Calculations on a neutral Al antisite on the Y site (AlY) in hexagonal Y3CoAlS7 in #173 (24-atom cell) with r2SCAN meta-GGA yield a total spin moment ms of the cell of 2 Bohr magnetons and a max. atomic spin moment ms of 1.360 Bohr magnetons.

With r2SCAN meta-GGA, we obtain for Pd substituting for Co in TiCo in Pm-3m (1 in 16) (remark: doubtful) a total spin moment ms of the cell of 14.12 Bohr magnetons.

Calculations on a neutral vacancy on the O sublattice (VO) (site 1 of 4) in Q-phase NaNbO3 (40-atom cell) with r2SCAN meta-GGA (remark: doubtful) yield a total spin moment ms of the cell of 0.221 Bohr magnetons and a max. atomic spin moment ms of 0.021 Bohr magnetons.

With WC, we obtain for a neutral Sr vacancy in NaSrBO3 in P21/c (48-atom cell) a total spin moment ms of the cell of 1.998 Bohr magnetons and a max. atomic spin moment ms of 0.193 Bohr magnetons.

With r2SCAN meta-GGA, we obtain for a Ga-for-Si substitution (GaSi) in cubic TiSiO4 in #216 (1 in 4) a total spin moment ms of the cell of 1 Bohr magnetons and a max. atomic spin moment ms of 0.078 Bohr magnetons.

With DFT (PBEsol), we obtain for a neutral V-on-Co antisite in VCoSi in P-62m (27-atom cell) (remark: doubtful) a total spin moment ms of the cell of 0.001 Bohr magnetons.

With DFT (PBEsol), we obtain for a neutral vacancy on the Sr sublattice (VSr) in monoclinic Sr2LuNbO6 in #14 (40-atom cell) a total spin moment ms of the cell of 1.979 Bohr magnetons and a max. atomic spin moment ms of 0.158 Bohr magnetons.

With DFT (PBEsol), we obtain for a Ba-for-La substitution (BaLa) (7-fold site) in monoclinic La2SiO5 in #14 (1 in 8) a total spin moment ms of the cell of 1 Bohr magnetons and a max. atomic spin moment ms of 0.252 Bohr magnetons.

Calculations on Sb substituting for Te (site 4 of 4) in Cd3Zn5S4Te4 in P3m1 (1 in 12) with vdW-DF2 (remark: doubtful: the moment doesn't fit the electron count, so bands are partly filled on this k-mesh) yield a total spin moment ms of the cell of 0.766 Bohr magnetons and a max. atomic spin moment ms of 0.105 Bohr magnetons.

Calculations on a C-for-N substitution (CN) (next to 4 Sc and 2 Y) in monoclinic Y2Sc5AlN8 in #12 (1 in 16) with r2SCAN meta-GGA yield a total spin moment ms of the cell of 1 Bohr magnetons.

Calculations on a neutral vacancy on the Sb sublattice (VSb) (site 5 of 6) in triclinic InGaAl4Sb6 in #1 (24-atom cell) with DFT-LDA (remark: doubtful) yield a total spin moment ms of the cell of 0.000 Bohr magnetons and a max. atomic spin moment ms of 0.000 Bohr magnetons.

Calculations on a Co-for-Mg substitution (CoMg) in ilmenite-type MgGeO3 (12.5% Co) with PBEsol+U yield a total spin moment ms of the cell of 3 Bohr magnetons and a max. atomic spin moment ms of 2.719 Bohr magnetons.

Calculations on a neutral vacancy on the Li sublattice (VLi) in orthorhombic ordered K0.5Li0.5Br in #63 (32-atom cell) with MGGAC (remark: doubtful: the moment doesn't fit the electron count, so bands are partly filled on this k-mesh) yield a total spin moment ms of the cell of 0.887 Bohr magnetons and a max. atomic spin moment ms of 0.142 Bohr magnetons.

With HLE17, we obtain for P substituting for C in BaCF in C2/m (1 in 8) a total spin moment ms of the cell of 1 Bohr magnetons and a max. atomic spin moment ms of 0.311 Bohr magnetons.

Calculations on a neutral vacancy on the Ga sublattice (VGa) (site 3 of 6) in rhombohedral InGa6P5As2 in #160 (42-atom cell) with r2SCAN meta-GGA (remark: doubtful: the moment doesn't fit the electron count, so bands are partly filled on this k-mesh) yield a total spin moment ms of the cell of 0.727 Bohr magnetons and a max. atomic spin moment ms of 0.056 Bohr magnetons.

With r2SCAN meta-GGA, we obtain for a Tl-for-Sn substitution (TlSn) in orthorhombic Nb2FePtSn2 in #43 (1 in 8) (remark: doubtful) a total spin moment ms of the cell of 1 Bohr magnetons.

Calculations on a neutral Te antisite on the Hg site (TeHg) in tetragonal ordered HgS0.5Te0.5 in #122 (32-atom cell) with DFT (PBEsol) (remark: doubtful: the moment doesn't fit the electron count, so bands are partly filled on this k-mesh) yield a total spin moment ms of the cell of 0.656 Bohr magnetons and a max. atomic spin moment ms of 0.172 Bohr magnetons.

With r2SCAN meta-GGA, we obtain for a Ru-for-Ti substitution (RuTi) in LiNbO3-type MgTiO3 in #161 (1 in 8) a total spin moment ms of the cell of 2 Bohr magnetons.

With vdW-DF2, we obtain for an As-for-Si substitution (AsSi) in wurtzstannite Cu2ZnSiSe4 (1 in 4) (remark: doubtful) a total spin moment ms of the cell of 0.299 Bohr magnetons and a max. atomic spin moment ms of 0.042 Bohr magnetons.

With DFT (PBEsol), we obtain for an As-for-S substitution (AsS) (site 1 of 4) in monoclinic CdHgSSe in #8 (1 in 8) (remark: doubtful) a total spin moment ms of the cell of 0.333 Bohr magnetons and a max. atomic spin moment ms of 0.085 Bohr magnetons.

Calculations on a N-for-O substitution (NO) (site 1 of 5) in orthorhombic ordered Cd0.125Zn0.875O in #25 (1 in 16) with optB88-vdW (remark: doubtful: the moment doesn't fit the electron count, so bands are partly filled on this k-mesh) yield a total spin moment ms of the cell of 0.798 Bohr magnetons and a max. atomic spin moment ms of 0.366 Bohr magnetons.

Calculations on a neutral vacancy on the Bi sublattice (VBi) (site 2 of 2) in rhombohedral ZnBi2MnO6 in #146 (30-atom cell) with DFT (PBEsol) yield a total spin moment ms of the cell of 6 Bohr magnetons and a max. atomic spin moment ms of 2.191 Bohr magnetons.

Calculations on a Ge-for-Al substitution (GeAl) (next to 4 P) in orthorhombic Al6P5As in #21 (4.17% Ge) with MS1 (remark: doubtful) yield a total spin moment ms of the cell of 0.246 Bohr magnetons and a max. atomic spin moment ms of 0.033 Bohr magnetons.

Calculations on a Mn-for-Cr substitution (MnCr) in trigonal RbCdCrCl6 in #149 (1 in 6) with r²SCAN+rVV10 yield a total spin moment ms of the cell of 19 Bohr magnetons and a max. atomic spin moment ms of 3.759 Bohr magnetons.

With r²SCAN+rVV10, we obtain for a Te-for-As substitution (TeAs) in orthorhombic Cs2GeAs2 in #72 (1 in 12) a total spin moment ms of the cell of 1 Bohr magnetons and a max. atomic spin moment ms of 0.123 Bohr magnetons.

Calculations on an Ag-for-Hg substitution (AgHg) (site 1 of 2) in tetragonal LiHg2AlSe4 in #82 (1 in 10) with r2SCAN meta-GGA yield a total spin moment ms of the cell of 0.992 Bohr magnetons and a max. atomic spin moment ms of 0.126 Bohr magnetons.

Calculations on a Rh-for-Si substitution (RhSi) in thortveitite-type In2Si2O7 (1 in 6) with r2SCAN meta-GGA yield a total spin moment ms of the cell of 1 Bohr magnetons and a max. atomic spin moment ms of 0.503 Bohr magnetons.

With r2SCAN meta-GGA, we obtain for a Sn-for-Ni substitution (SnNi) in rhombohedral La2CoNiO6 in #148 (1 in 4) a total spin moment ms of the cell of 7.987 Bohr magnetons and a max. atomic spin moment ms of 1.576 Bohr magnetons.

Calculations on a neutral Rb antisite on the Sr site (RbSr) in tetragonal Rb2SrCaAs2 in #115 (24-atom cell) with r²SCAN+rVV10 yield a total spin moment ms of the cell of 1 Bohr magnetons and a max. atomic spin moment ms of 0.167 Bohr magnetons.

Calculations on a Na-for-Ba substitution (NaBa) (site 2 of 3) in gamma-Ba4Ta2O9 in #176 (1 in 8) with DFT-LDA (remark: doubtful) yield a total spin moment ms of the cell of 1 Bohr magnetons and a max. atomic spin moment ms of 0.109 Bohr magnetons.

With WC, we obtain for neutral interstitial Br (Br_{i}) in tetragonal Rb2PtBr2I4 in #139 (36-atom cell) (remark: doubtful) a total spin moment ms of the cell of 1 Bohr magnetons and a max. atomic spin moment ms of 0.354 Bohr magnetons.

Calculations on a Si-for-Ga substitution (SiGa) (site 1 of 2) in monoclinic Cs3GaP2 in #14 (1 in 8) with TASK yield a total spin moment ms of the cell of 1 Bohr magnetons and a max. atomic spin moment ms of 0.166 Bohr magnetons.